Formula & Symmetry & Case & Method & Mean atomic volume [A^3/atom] \\
\hline
CdB$_2$HfO$_6$ & #148 & +2.4% equibiaxial strain in (0001) & DFT-PBEsol & 11.0 \\